{"formula": "rhombohedral ZrTaC", "sg": "No. 160", "xc": "DFT-r2SCAN", "N(E) within ~0.2 eV of EF [states/eV per atom]": 0.602, "average Fermi velocity [10⁵ m/s]": 4.295, "direction-averaged Drude plasma frequency [eV]": 4.734, "unscreened plasma energy in the basal plane [eV]": 4.403, "bare c-axis plasma frequency ωp,c [eV]": 5.335, "directionally averaged resistivity–mean free path product [10⁻¹⁶ Ω m²]": 10.70}
{"formula": "δ′-niobium nitride", "sg": "No. 194", "case": "-1.6% axial strain in the [0001] direction", "xc": "DFT-PBEsol", "lowest zone-centre optic mode frequency (negative when imaginary) [cm⁻¹]": 176.9, "basal-plane resistivity due to electron-phonon scattering at 300 K [micro-ohm cm]": 14.31, "phonon-limited electrical resistivity ρc at 300 K [micro-ohm cm]": 11.52, "EPC constant λ": 0.195, "electron mean free path at 300 K [nm]": 15.48, "measured": "unstrained NbN (fcc, Fm-3m): resistivity = 78 μΩ cm; unstrained NbN (phase not stated): electron–phonon coupling constant = 0.95 (femtosecond pump-probe reflectivity)"}
{"formula": "tetragonal Ta2NbIr", "sg": "No. 131", "xc": "r²SCAN+SOC", "V/N [Å³/atom]": 17.0}
{"formula": "LaZnSi", "sg": "I41md", "xc": "SevenNet-l3i5 (machine-learned potential)", "elastic modulus C44 [GPa]": 29.14, "Hill-averaged Poisson ratio": 0.327, "longitudinal wave velocity of the polycrystalline aggregate [km/s]": 4.461, "transverse acoustic velocity vT in polycrystalline form [km/s]": 2.261, "Debye temperature from elastic constants [K]": 267.3}
{"formula": "trigonal NaLiZnSe2", "sg": "No. 156", "xc": "PET-OMat-S (machine-learned potential)", "V/N [Å³/atom]": 21.6}
{"formula": "orthorhombic nickel germanide", "sg": "No. 62", "case": "biaxially strained by -1% in the (001) plane", "xc": "DFT-PBEsol", "computed electronic band gap [eV]": 0.00}
{"formula": "rhombohedral SrPtZn2", "sg": "No. 166", "xc": "PET-OMat-S (machine-learned potential)", "incompressibility [GPa]": 58}
{"formula": "tetragonal TiAu4", "sg": "No. 87", "case": "biaxially strained by +2.4% in the (110) plane", "xc": "AM05", "remark": "doubtful: the average over energy may be far from the value at the Fermi level itself, and can even change the other way", "N(E) within ~0.2 eV of EF [states/eV per atom]": 0.711}
{"formula": "orthorhombic GaBPSb", "sg": "No. 24", "xc": "DFT-HSE06", "E_form [eV atom⁻¹]": -0.03}
{"formula": "tetragonal GeSi2", "sg": "No. 119", "xc": "PBEsol on HSE06 bands + spin-orbit coupling", "μh along the stress axis at 300 K [cm²/Vs]": 1233, "mean transverse hole mobility μh (⊥ loading axis, T = 300 K) [cm²/Vs]": 1243}
{"formula": "K2LuAlO4", "sg": "P2/m", "xc": "DFT-HSE06", "computed electronic band gap [eV]": 4.89}
{"formula": "Ta2Ni4AlGe5", "sg": "I4/mmm", "xc": "DFT-PBEsol", "V/N [Å³/atom]": 13.6}
{"formula": "K2SbO3F", "sg": "I4mm", "xc": "DFT-PBEsol", "lowest zone-centre optic mode frequency (negative when imaginary) [cm⁻¹]": 126.1}
{"formula": "monoclinic AgZn4", "sg": "No. 12", "xc": "DFT-PBEsol", "lowest zone-centre optic mode frequency (negative when imaginary) [cm⁻¹]": 78.14, "EPC constant λ": 0.413, "electron mean free path at 300 K [nm]": 14.89, "measured": "Ag0.20Zn0.80 (alloy, P63/mmc): electron–phonon coupling constant = 0.303"}
{"formula": "monoclinic La4Al4SeS", "sg": "No. 12", "xc": "PET-MAD-S 1.6 (machine-learned potential)", "E_form [eV atom⁻¹]": -1.26}
{"formula": "tetragonal Au2AgSn", "sg": "No. 119", "xc": "WC", "N(E) within ~0.2 eV of EF [states/eV per atom]": 0.264, "average Fermi velocity [10⁵ m/s]": 9.536}